* PdTe5 (C2/m, #12): v2-sregTM calculated electronic band gap 0.00 eV
* Ag6Au2Ti (C2/m, #12): DFT-HSE06 calculated electronic band gap 0.00 eV